DFT results

r²SCAN+rVV10 predicts that a restructured amorphous InGaZnO₄ surface bearing OH groups following uptake of 5.2 HF per nm² (surface unit cell of 1.16 nm²) (remark: a rebuilt layer, which a real surface needn't reach; one patch of a glass that a learned potential made) has a number of broken back bonds per cell of 7. optB88-vdW//rev-vdW-DF2 gives the reaction Ti(NH)Br* → Ti(NH)* + Br* on N/Ti-terminated TiN(100) (remark: the same calculation in rev-vdW-DF2 missed its lab check; the top lies below the separated reactants or products) a transition-state energy relative to the adsorbed reactant of 1.28 eV. r²SCAN+rVV10 gives PCl₃ adsorbed on Ru(0001) bearing a monolayer H overlayer in fcc hollows (adsorbed without dissociation, 0.99/nm²) a d_min(P_ads-Ru_surf) of 2.23 Å and a largest change in P-Cl bond length on adsorption of -0.015 Å. HSE06 ΔSCF on r²SCAN+rVV10 geometries gives a W atom (in F5W; bonded to 5 F, and to 2 O of the surface) of the adsorbed product of the step O-H* + WF6 → O-WF5* + HF on ZnO(0001) (wurtzite, hydroxylated, 5.6 bridging OH/nm²) (at a coverage of 0.92/nm²) (remark: its lab check passed, but had no case like this; the slab has an unscreened polarization field; the slab's own field lowers the top's lines by roughly 0.2 eV against the substrate's; its calibration, in a metal, may not carry over; the product may have lower forms; less sure, as electrons probably drifted into a level that the hole pulls down; functionals disagree widely; less sure for a transition metal in a compound) a W 4f7/2 binding energy (referenced to the vacuum level of the adsorbate-free surface, calibrated to one measured line) of 40.06 eV. PBEsol gives charge-compensated Sc-doped tetragonal Hf₀.₅Zr₀.₅O₂ (P42/nmc) with Sc on 6.25% of cation sites and vacancies on 1.56% of O sites (on a (111) polar-phase template at -1% epitaxial strain, in its own energetically favored orientation, one Hf₁₅Zr₁₅Sc₂O₆₃ quasirandom configuration) (remark: not checked against measurements) a pseudocubic lattice parameter, shortest axis of 5.057 Å, a median of the three pseudocubic lattice parameters of 5.060 Å and a longest pseudocubic axis of 5.152 Å. HISS predicts that a peroxide-type STH defect (q = +2) in a-InGaZnO (In/Ga/Zn = 3/1/2) (on atoms within a few Å of an O site at the top of the valence band, originally bonded to Zn at 1.95 Å, Zn at 2.00 Å, In at 2.08 Å, Zn at 2.39 Å, Fermi level at the conduction band minimum, against the perfect film) (remark: a learned potential made the glass; not checked against measurements, and a related check on crystals missed; one site in one model) has an E_f (q = +2) of 2.90 eV. r²SCAN+rVV10 gives a surface Si atom (bonded to 3 Co and 3 Si, and to F of the adsorbate; level with the adsorbate-free surface's top heavy atom; one of 3 alike) beside reacted WF6 (split into F5W (on Co and Si) and F (on Si)) on adsorbate-free (111) surface of CoSi₂ with Si/Co/Si as its top three atomic layers (at a coverage of 0.91/nm²) (remark: other products may be lower) a Si-Co bond length (min) of 2.24 Å, a length of the longest silicon–cobalt bond of 2.29 Å, a smallest bond length d(Si–Si) of 2.53 Å, a longest Si–Si bond of 2.60 Å and a surface–adsorbate Si–F bond length of 1.68 Å. transition-state theory on r²SCAN+rVV10 with RPBE's prefactor gives a single Ru adatom at a close-packed step of fcc Co(100) (remark: this method missed its lab check on barriers; the adatom is metastable, as it's lower once it enters or rearranges the surface) a hopping rate per path for step descent at 25 °C of 5.5e-09 s⁻¹, a hopping rate per path for step descent at 100 °C of 7.9e-05 s⁻¹, a hopping rate per path for step descent at 250 °C of 4.4 s⁻¹ and a hopping rate per path for step descent at 400 °C of 1900 s⁻¹. HSE06-D3(BJ)//r²SCAN+rVV10 predicts that the reaction O-H* + HfCl4 → O-HfCl3* + HCl at a full inhibitor layer of benzotriazole (bound by benzotriazole + OH* → C6H4N3* + H2O; 2.1 per nm²), less one molecule per cell, on amorphous SiO₂ with 4.1×10¹⁴ OH/cm² (1.45 nm² surface unit cell) (remark: not checked against measurements; one patch of a glass that a learned potential made; the reference layer relaxed to a lower form; the slab has a lower form) has an energy of the transition state with respect to the separated reactants of -0.16 eV, an energy barrier with respect to the adsorbed state of 1.27 eV, a change in transition-state energy on inhibition, inhibited minus uninhibited, most favourable site on each surface of 0.58 eV, an E(adsorbed products) − E(separated reactants) of -0.44 eV and a reaction energy including product desorption, relative to the separated reactants of -0.49 eV. RPBE predicts that S at the Σ27 (115)[1-10] symmetric tilt grain boundary in fcc Cu (solute coverage 1.0 atoms/nm²) (remark: the same calculation in r2SCAN missed its lab check; may depend on the cell's size) has a segregation energy at the most favorable segregation site, referenced to the lowest-energy bulk Cu site (negative means segregation is favorable) of -0.27 eV. scalar-relativistic Hartree-Fock gives an isolated neutral N–Ca atom pair (most stable electronic state found within the spin-unrestricted approach) (remark: unlike r2SCAN's) a N↑ − N↓ at 0.15 Å separation of 1, a N↑ − N↓ at 0.2 Å separation of 1 and a N↑ − N↓ at 0.25 Å separation of 1. r²SCAN+rVV10 gives the reaction Cu(acac)* + Cl* + Hacac(g) → Cu(acac)2* + HCl(g) at a top Cu atom (originally bonded to 4 Cl) on (001) CuCl₂ (surface unit cell of 1.67 nm²) (remark: not checked against measurements; a lower magnetic state may exist; a state is an ion pair, not a neutral adsorbed molecule; a state may be metastable; an electron also moves, which the equation doesn't show; its electronic state is in doubt) a reaction energy of the ligand's uptake of 0.41 eV. harmonic transition-state theory on optB88-vdW//rev-vdW-DF2 predicts that the fragmentation of adsorbed SiCl₃N(CH₃)₂ into N(CH₃)₂ and SiCl₃ adspecies on Si-terminated t-MoSi₂(112) (remark: the same calculation in rev-vdW-DF2 missed its lab check on barriers; a lower path, on which other bonds change too, may exist; only an estimate, as no saddle converged) has a decadic logarithm of the forward rate coefficient in s⁻¹ at 200 °C of 2.9, a decadic logarithm of the forward rate coefficient in s⁻¹ at 300 °C of 4.8, a decadic logarithm of the forward rate coefficient in s⁻¹ at 400 °C of 6.1, a log10 of the site-normalized backward rate constant in s⁻¹ at unit coverages, 300 °C of -4.6 and a log10 of the probability of reaction per surface impingement from the gas at 300 °C of -5.1. HSE06 gives tetragonal Sn₂Au₂Sr (#129) (cell and coordinates from the r²SCAN meta-GGA) a mean Fermi velocity vF of 9.70 ×10⁵ m/s. transition-state theory with Eckart tunneling on PBE0-D3(BJ)//ωB97X-D3(BJ) gives the formation of Mo(SiCl₂F)F₅ from MoF₆ and SiCl₂ via gas-phase insertion (remark: the same calculation in ωB97M-V missed its lab check on rates; may be far slower at low pressure) a log10(k∞/cm³ molecule⁻¹ s⁻¹) at 100 °C of -18.5, a log10(k∞/cm³ molecule⁻¹ s⁻¹) at 200 °C of -17.5, a log10(k∞/cm³ molecule⁻¹ s⁻¹) at 300 °C of -16.9 and a log10(k∞/cm³ molecule⁻¹ s⁻¹) at 400 °C of -16.5. transition-state theory with Eckart tunneling on PW6B95-D3(BJ)//ωB97X-D3(BJ) gives the gas-phase reaction HF + Si(NH2)4 → NH3 + SiF(NH2)3 (second reactant: a molecular model of an amino group; surface modeled: silicon nitride) (remark: not checked against measurements; part of the path wasn't followed, so the barrier may be higher; overstated, as the saddle lies below the reactants) a log10(k∞/cm³ molecule⁻¹ s⁻¹) at 100 °C of -13.7, a log10(k∞/cm³ molecule⁻¹ s⁻¹) at 200 °C of -13.6, a log10(k∞/cm³ molecule⁻¹ s⁻¹) at 300 °C of -13.5 and a log10(k∞/cm³ molecule⁻¹ s⁻¹) at 400 °C of -13.4. r²SCAN+rVV10//rev-vdW-DF2 predicts that the reaction Hf(N(CH3)2)(NH3)* → Hf(N(CH3)2)* + NH3* on Hf/N-terminated HfN(100) (remark: this method puts whole depositions too far uphill; the program warned about an electronic state) has a ΔE_rxn (species adsorbed separately) of 0.03 eV. r²SCAN+rVV10 gives polar orthorhombic (Pca21) ZrO2 with Mg on 3.12% of the cation sites and compensating vacancies on 1.56% of the O sites ((111) film at +1% biaxial strain, one quasi-random Zr31MgO63 cell, uniform polarization reversal with the polar and spacer layers swapping roles) (remark: not checked against measurements) a polarisation switching barrier of 38.0 meV per formula unit, a relative energy of the reversed state (initial state = 0, dopants not redistributed) of 16.2 meV per formula unit, a Ps along c (ΔP/2) of 47.4 μC/cm2 and a spontaneous polarization Ps perpendicular to the film plane of 27.3 μC/cm2. ωB97X-D3(BJ) predicts that gaseous Ir(C2H4) (name: (ethylene)iridium) has a ZPE of 1.460 eV, an ω_min (harmonic) of 527 1/cm and a highest harmonic vibrational frequency of 3198 1/cm. ωB97M-V//r²SCAN+rVV10 gives the reaction Al* + 3 HCl(g) + pyridine(g) → Al vacancy holding 3 H + AlCl3(py)(g) (py = pyridine) at a top Al atom (originally bonded to 3 O) on bare alpha-Al₂O₃(0001) (surface unit cell of 1.37 nm²) (remark: not checked against measurements) an overall reaction energy, normalized per atom removed of -3.05 eV. optB88-vdW//rev-vdW-DF2 gives the dissociation of adsorbed CH₃OH into adsorbed CH₂OH and H on Mo(110) with 2.3 preadsorbed Cp ligands per nm² (1.75 nm² surface supercell) (remark: the same calculation in rev-vdW-DF2 missed its lab check on clean surfaces' barriers) a transition-state energy relative to the adsorbed reactant of 0.85 eV and an Ea,rev (from separately adsorbed products) of 1.26 eV. HSE06 gives As_Al in monoclinic Al₇BN₈ (#8) (ordered compound, not a random alloy, Wyckoff site 4b, 4 × N at d_avg = 1.90 Å) (remark: the host's gap may be too narrow) a transition level (2+/0) above Ev of 3.13 eV, a transition level (2+/0) below Ec of 1.92 eV, a transition level (0/2-) above Ev of 4.23 eV and a transition level (0/2-) below Ec of 0.83 eV. r²SCAN+rVV10 gives AlN(0001), with NH2 on three in four of the top Al atoms and NH3 on the rest, after replacing 6.0 NH2 per nm² by Cl (1.00 nm² cell) (remark: a rebuilt layer, which a real surface needn't reach; from a provisional projection; the polar slab has an unscreened field) a mean Cl-Al ICOHP for added chlorine bonded to 1 Al of -6.73 eV and a mean BO(Cl–Al) by ICOBI, added Cl bonded to 1 Al of 0.76. PBEsol + Boltzmann transport with a constant mean free path predicts that tetragonal SnPd₅Si (#123) (cell and coordinates from the r²SCAN meta-GGA) (remark: the same calculation in r2SCAN missed its lab check) has a low-field ordinary Hall constant at 295 K for a field applied along the a direction (positive if hole-like) of 3.89 ×10⁻¹⁰ m³/C, a low-field ordinary Hall coefficient RH at 295 K for B ∥ c of 4.56 ×10⁻¹⁰ m³/C and an ordinary RH at 295 K (low-field limit, directional average, negative if electron-like) of 4.11 ×10⁻¹⁰ m³/C. LDA gives a bilayer of GaSe-type Ga2SSe (Se-Ga-Ga-S from the bottom) on H-MoTe2 in AbA CbbC stacking (sites lettered from the bottom, anions in capitals, strained to a common lattice) (remark: not checked against measurements) a VB edge position relative to E_vac on the upper side of -5.388 eV and a conduction band minimum relative to the top vacuum level of -4.334 eV. DD-r²SCAN gives Ag_Si in c-Si (most favourable atomic arrangement for each defect charge) (remark: the spin is unsure) a defect relaxation volume for q = 0 of 5.1 Å³, a dE_f/dε for biaxial strain in the (001) plane, tension positive, q = 0 of -40 meV/% and a slope of defect formation energy vs. axial tensile strain, uniaxial stress in the [110] direction, q = 0 of -19 meV/%. LAK ΔSCF on r²SCAN geometries predicts that an O atom (of a hydroxyl; neighbours Zn at 2.00 Å (which has 3 O), Zn at 2.11 Å (4 O), Zn at 2.16 Å (5 O); H at 0.991 Å; 0.99 Å from the defect) at interstitial H (charge -1; as a hydroxyl; nearest metals Zn at 2.3 Å, Zn at 2.6 Å, Zn at 2.6 Å, In at 2.7 Å and Ga at 3.0 Å) in amorphous multicomponent oxide with In, Ga and Zn cations in a mole ratio of 5:1:3 (remark: a learned potential made the glass; it may ionize in a larger cell; metals trap two of the electrons, and in HSE06 such forms are almost never as stable as charge +1; without the cell's charged background, about 0.2 eV higher per unit of positive charge) has an O 1s core-level binding energy shift relative to the O average in the defect-free film of 1.01 eV. r²SCAN+rVV10 gives a free-standing HfO₂ slab (parent phase: polar orthorhombic Pca21, orientation: (001), cation layers: 6) (polar axis [001], 1×2 slab with 2 OH⁻ added to the positively poled face and 2 H⁺ to the negatively poled face, 2 Hf replaced by Nd and 1 O removed per 52 Å² cell, Nd in the outermost cation layer of the negatively poled face) (remark: not checked against measurements) a solution energy (taking up hexagonal Nd2O3 and giving off monoclinic HfO2) of -0.679 eV per Nd. r²SCAN+rVV10 predicts that a C atom (in C6H5CoO; bonded to O and Co, and to 3 Ir of the surface) of reacted CoCp(CO)2 (split into C6H5CoO (on Ir) and CO (on Ir)) on Ir(111)-(2×2)-O (θ = 1/4, fcc sites) (at a coverage of 0.98/nm²) (remark: other products may be lower) has a d(C–O) of 1.24 Å, a d(C–Co) of 1.80 Å, a shortest adsorbate–surface C–Ir distance of 2.09 Å, a longest C–Ir(surf) bond length of 2.40 Å and a vertical distance above the highest heavy atom of the adsorbate-free surface of 0.4 Å. transition-state theory on rev-vdW-DF2//r²SCAN+rVV10 (no better than guessing on published processes) predicts that the initial uptake of MoCl5 after the inhibitor diethyl disulfide (100 Pa; a layer with a one-molecule gap in each cell wherever it stays) on bare W(110) versus amorphous Si₃N₄ with 4.3 NH₂ and 4.3 NH per nm² (P_prec = 10 Pa) (remark: this method missed its lab check on sticking probabilities; first steps on ideal surfaces, not a film's selectivity; one patch of a glass that a learned potential made; the limits are for a further step that takes 1 s or no time; the slab has a lower form; this approach missed its lab check on selectivity; uptake on Si3N4 may be too high; uptake on W(110) is rough) has a log10 uptake-rate ratio, W(110) over Si₃N₄, at 550 °C (lower bound) of 0.4 and an upper bound for the uptake rate on W(110) relative to that on Si₃N₄, as log10, at 550 °C of 1.4. r²SCAN+rVV10 gives the etch step Br2(g) → Br (on 1 Mg) + Br (on 1 O) (Br2 breaking its Br-Br bond) on MgO(100) (clean surface) (1.41 nm² supercell) (remark: not checked against measurements) a reaction barrier measured from the adsorbed initial state of 1.06 eV, an energy of the transition state with respect to the infinitely separated reactants of 0.17 eV and an overall energy barrier (largest rise from any state to a later one) of 1.06 eV. rev-vdW-DF2 on r²SCAN+rVV10 geometries gives single Ti adatom on a free-standing pristine 1T-ZrS₂ monolayer (remark: not checked against measurements; assumes that the spin changes freely) an activation energy for penetration of the sheet from the site where it lands of 2.46 eV.